DFT results

Formula & Case & Theory & Remark & C_Q(¹⁷O) [MHz] \\
\hline
a-InGaZnO$_{4}$ cooled at a rate of 3 × 10¹² K/s & O atom (bonded to 1 Ga and 2 Zn; to 1 Ga and 3 Zn without the defect; 1.70 Å from the defect) at interstitial H (charge +1; as a hydroxyl; nearest metals Zn at 2.5 Å, In at 2.6 Å, Ga at 2.9 Å, Zn at 2.9 Å and Zn at 3.1 Å) & HSE06 on r2SCAN geometries & such values missed their lab check; a learned potential made the glass; includes a lasting rearrangement of the glass & 3.18 \\